Formula, Case, Method, Remark, Activation barrier from reactants adsorbed at infinite separation [eV]
elementary step H2O* + F* ⟶ HF* + OH* on F-precovered Ir(111) at 13.6 F per nm², surface cell area 1.03 nm², RPBE//rev-vdW-DF2, "the barrier may be too low, as DFT didn't follow the whole path", 0.64
elementary step CH2CH* + O* → C2H2* + OH* on Mo(321), -, r2SCAN+rVV10//rev-vdW-DF2, the same calculation in rev-vdW-DF2 missed its lab check, 1.39
reaction AlH(CH3)2Br* + TiBr3* → Al(CH3)2Br* + TiHBr3* on the Al-terminated Al3Ti(110) surface, -, rev-vdW-DF2, "this method missed its lab check; the program warned about an electronic state; the path may rise further; only an estimate, as no saddle converged; further bonds break past the saddle", 0.63
step from cyclo[CH2CHCHCH2CHCHCHCH]* and O* (initial state) to cyclo[CH2CHCHCHCHCHCHCH]* and OH* (final state) on the Cu(111) facet, -, r2SCAN+rVV10//rev-vdW-DF2, the same calculation in rev-vdW-DF2 missed its lab check, 0.47
elementary step CH2C(CH)O* + O* → CHC(CH)O* + OH* on Ru(10-15), -, r2SCAN+rVV10//rev-vdW-DF2, the same calculation in rev-vdW-DF2 missed its lab check, 1.77
the reaction TaI5* + H* → TaI4* + HI* on Si-terminated TaSi2(10-12), -, RPBE//rev-vdW-DF2, "the barrier may be far too high, as the path may not begin at the reactant's lowest pose; only an estimate, as no saddle converged", 2.32
elementary step CH3C(O)CHCHCHCH* + O* → CH2C(O)CHCHCHCH* + OH* on Rh(111), -, RPBE//rev-vdW-DF2, "the barrier may be too low, as DFT didn't follow the whole path", 1.04
reaction MoCl2* + H* → MoCl* + HCl* on Si-terminated tetragonal MoSi2(112), -, RPBE//rev-vdW-DF2, -, 1.67
reaction Al(CH3CH(CH2)CH3)3Cl* + TiCl3* → Al(CH3CH(CH2)CH3)2Cl* + Ti(CH3CH(CH2)CH3)Cl3* on Al-terminated γ-TiAl(110), -, RPBE//rev-vdW-DF2, may include the slab's own magnetism, 0.81
the reaction H2* + F* → HF* + H* on Si/Ti-terminated Ti5Si3(0001), -, optB88-vdW//rev-vdW-DF2, the same calculation in rev-vdW-DF2 missed its lab check; the program warned about an electronic state; a much lower path may exist, 2.83
surface reaction SiI* + H* → HI* + Si* on the Co/Si-terminated CoSi(100) surface, -, rev-vdW-DF2, this method missed its lab check; the saddle is mainly another motion than the bond's breaking; the top lies below the separated reactants or products, 1.15
Me-amd* + CH3CH2OH* → HMe-amd* + CH3CH2O* on the Ni(111) surface, "HMe-amd: N,N'-dimethylacetamidine, Me-amd: N,N'-dimethylacetamidinate", RPBE//rev-vdW-DF2, -, 0.68
the reaction Sc(C2H5)Cl2* + H* → ScCl2* + C2H6* on Al/Sc-terminated Al3Sc(111), -, optB88-vdW//rev-vdW-DF2, the same calculation in rev-vdW-DF2 missed its lab check, 1.34
reaction of adsorbed RuCl2(CO)3 with adsorbed H to form adsorbed RuCl(CO)3 and adsorbed HCl on the (110) surface of CsCl-structured RuSi terminated by both Ru and Si, -, rev-vdW-DF2, this method missed its lab check, 1.00
surface reaction TaNF2(ads) + H(ads) → TaNF(ads) + HF(ads) on N-terminated ε-TaN(10-11), -, RPBE//rev-vdW-DF2, "the saddle is only one stage's, and another may be higher; freeing the products takes more than this barrier; DFT didn't follow the whole path; a reactant or product has no intact minimum", 2.79
reaction H2O* + O* → 2 OH* on Ni/Si-terminated NiSi(010) (axes b < a < c), -, optB88-vdW//rev-vdW-DF2, the same calculation in rev-vdW-DF2 missed its lab check, 0.13
the reaction NbBr5* + SiCl3* → NbBr4* + SiBrCl3* on Si-terminated NbSi2(10-12), -, optB88-vdW//rev-vdW-DF2, the same calculation in rev-vdW-DF2 missed its lab check; further bonds break past the saddle, 0.94
conversion of Al(N(CH3)2)3* and RhCl(CO)2* into Al(N(CH3)2)3Cl* and Rh(CO)2* on aluminum/rhodium-terminated RhAl(110), -, rev-vdW-DF2, this method missed its lab check, 1.07
the reaction WCl5* + SiH3* → WCl4* + SiH3Cl* on Si-terminated tetragonal WSi2(112), -, rev-vdW-DF2, this method missed its lab check; the saddle is mainly another motion than the bond's breaking; a reactant or product has no intact minimum; further bonds break past the saddle, 0.29
reaction RhCl* + H* → Rh* + HCl* on Si-terminated MnP-type RhSi(011) (axes b < a < c), -, r2SCAN+rVV10//rev-vdW-DF2, the same calculation in rev-vdW-DF2 missed its lab check, 1.59
reaction MoO(OH)* + H* → MoO* + H2O* on Si-terminated Mo3Si(110), -, optB88-vdW//rev-vdW-DF2, "the same calculation in rev-vdW-DF2 missed its lab check; the saddle is only one stage's, and another may be higher; DFT didn't follow the whole path", 1.10
the reaction Ti(CH3CH(CH3)O)3(NH)* + H* → Ti(CH3CH(CH3)O)2(NH)* + CH3CH(CH3)OH* on N/Ti-terminated TiN(100), -, rev-vdW-DF2, "this method missed its lab check; the saddle is only one stage's, and another may be higher; DFT didn't follow the whole path", 1.27
reaction RuCl4* + AlH2* → AlH2Cl* + RuCl3* on the Al-terminated RuAl(100) surface, -, r2SCAN+rVV10//rev-vdW-DF2, the same calculation in rev-vdW-DF2 missed its lab check, 0.77
reaction WH2Cp2* + H* → WH2(Cp)* + CpH* on W(110), -, optB88-vdW//rev-vdW-DF2, "the same calculation in rev-vdW-DF2 missed its lab check; the barrier may be far too high, as the path may not begin at the reactant's lowest pose; only an estimate, as no saddle converged", 1.62